When the reaction Ru(acac)2(CO)2 → Ru(acac)2(CO)* + CO (Ru(acac)2(CO)2 = bis(acetylacetonato)dicarbonylruthenium) at a full inhibitor layer of (dimethylamino)trimethylsilane (bound by SiMe3(NMe2) + H* → SiC3H9* + C2H7N; 2.8 per nm²) on amorphous SiO2 with 4.1 OH per nm² (1.45 nm² cell, gas at 10 Pa) is calculated with transition-state theory on r²SCAN+rVV10 (remark: not checked against measurements; a higher saddle may lie on the way; from a constrained structure, not a true saddle; one patch of a glass that a learned potential made; the slab has a lower form; with estimated vibrations), the Arrhenius activation energy for reaction from the adsorbed state (250 °C) is 3.13 eV, the log10 A (s⁻¹), reaction from the adsorbed state, 250 °C is 11.0, the log10 k_fwd (k_fwd in s⁻¹, adsorbed reactant) at 250 °C is -19.1, the lg(k_rev/s⁻¹), T = 250 °C is 8.8 and the log10 γ (γ = reaction probability per collision) at 250 °C is -31.1. We ran transition-state theory on r²SCAN+rVV10 on the reaction [C5H9O2]* + Hf(NMe2)4 → NMe2* + [C5H9O2]Hf(NMe2)3 (Hf(NMe2)4 = tetrakis(dimethylamido)hafnium) at a full inhibitor layer of pivalic acid (bound by tBuCOOH + NH2* → C5H9O2* + NH3; 3.4 per nm²) on amorphous Si3N4 with surface densities of 4.3 NH2 and 4.3 NH per nm² (1.16 nm² surface unit cell, gas-phase pressure of 10 Pa) (remark: not checked against measurements; from a constrained structure, not a true saddle; its edge-sharing tetrahedra may be unusually reactive; one patch of a glass that a learned potential made; other bonds change too; the slab has a lower form; with estimated vibrations) and found that its Arrhenius activation energy for reaction from the adsorbed state (250 °C) is 5.64 eV, its log10 A (s⁻¹), reaction from the adsorbed state, 250 °C is 8.6, its log10 k_fwd (k_fwd in s⁻¹, adsorbed reactant) at 250 °C is -45.8 and its log10 γ (γ = reaction probability per collision) at 250 °C is -59.7. When the reaction Ti(NMe2)4 → C8H23N4Ti* + H* (by C-H scission; Ti(NMe2)4 = tetrakis(dimethylamido)titanium) at a full inhibitor layer of butanethiol (bound by BuSH → C4H9S* + ½ H2; 5.7 per nm²) on bare Ru(0001) (1.57 nm² cell, gas at 10 Pa) is calculated with transition-state theory on rev-vdW-DF2//r²SCAN+rVV10 (remark: not checked against measurements; a surface atom is drawn up, over an unknown barrier; from a constrained structure, not a true saddle; with estimated vibrations), the Arrhenius activation energy for reaction from the adsorbed state (250 °C) is 5.18 eV, the log10 k_fwd (k_fwd in s⁻¹, adsorbed reactant) at 250 °C is -41.8 and the log10 γ (γ = reaction probability per collision) at 250 °C is -56.7. When the reaction C3H9OSi* + H2O → C3H10OSi + OH* at a full inhibitor layer of (dimethylamino)trimethylsilane (bound by SiMe3(NMe2) + H* → SiC3H9* + C2H7N; 2.7 per nm²) on a-Al2O3 with a surface OH coverage of 7.2 per nm² (1.11 nm² surface unit cell, gas-phase pressure of 10 Pa) is calculated with transition-state theory on r²SCAN+rVV10 (remark: this method missed its lab check on layers' densities and losses; a higher saddle may lie on the way; one patch of a glass that a learned potential made; other bonds change too; the slab has a lower form), the Arrhenius activation energy for reaction from the adsorbed state (250 °C) is 1.22 eV, the log10 A (s⁻¹), reaction from the adsorbed state, 250 °C is 12.6, the log10 k_fwd (k_fwd in s⁻¹, adsorbed reactant) at 250 °C is 0.9, the lg(k_rev/s⁻¹), T = 250 °C is 6.4 and the log10 γ (γ = reaction probability per collision) at 250 °C is -8.1.